antipolar orthorhombic (Pbca) HfO<sub>2</sub> doped with 3.12 cat.% Ba, charge-compensated by oxygen vacancies on 1.56% of the O sites, on a (001) polar-phase template at -1% epitaxial strain, in its own energetically favored orientation, one Hf<sub>31</sub>BaO<sub>63</sub> quasirandom configuration by r²SCAN+rVV10 => mean Bader charge of Ba 1.53 e, mean Bader charge of Hf 2.72 e, mean Bader charge of O -1.36 e
polar orthorhombic (Pca21) ZrO<sub>2</sub> with Ba on 3.12% of the cation sites and compensating vacancies on 1.56% of the O sites, (111)-oriented film at +1% biaxial strain, single Zr<sub>31</sub>BaO<sub>63</sub> special quasirandom structure by r²SCAN+rVV10 => mean Bader charge of Ba 1.53 e, mean Bader charge of Zr 2.69 e, mean Bader charge of O -1.34 e
ZrO<sub>2</sub> with the monoclinic P21/c structure, Ba acceptors on 6.25% of the cation sublattice, O-site vacancies (3.12%) providing charge compensation, zero external stress, random alloy modelled by one Zr<sub>30</sub>Ba<sub>2</sub>O<sub>62</sub> SQS by r²SCAN+rVV10 => mean Bader charge of Ba 1.54 e, mean Bader charge of Zr 2.67 e, mean Bader charge of O -1.34 e
antipolar orthorhombic (Pbca) ZrO<sub>2</sub> doped with 3.12 cat.% Ba, charge-compensated by oxygen vacancies on 1.56% of the O sites, zero external stress, random alloy modelled by one Zr<sub>31</sub>BaO<sub>63</sub> SQS by r²SCAN+rVV10 => mean Bader charge of Ba 1.54 e, mean Bader charge of Zr 2.68 e, mean Bader charge of O -1.34 e
polar orthorhombic (Pca21) Hf<sub>0.5</sub>Zr<sub>0.5</sub>O<sub>2</sub> with Ba on 3.12% of the cation sites and compensating vacancies on 1.56% of the O sites, zero external stress, random alloy modelled by one Zr<sub>16</sub>Hf<sub>15</sub>BaO<sub>63</sub> SQS by r²SCAN+rVV10 => mean Bader charge of Ba 1.53 e, mean Bader charge of Hf 2.73 e, mean Bader charge of Zr 2.68 e, mean Bader charge of O -1.35 e
tetragonal (P42/nmc) Hf0.5Zr0.5O2 with Ba on 3.12% of the cation sites and compensating vacancies on 1.56% of the O sites, clamped to the polar phase's (001) plane at +1% biaxial strain, in its own lowest orientation, one quasi-random Zr16Hf15BaO63 cell by r²SCAN+rVV10 (remark: the tetragonal cell is distorted, and is tetragonal only on average) => mean Bader charge of Ba 1.56 e, mean Bader charge of Hf 2.72 e, mean Bader charge of Zr 2.69 e, mean Bader charge of O -1.36 e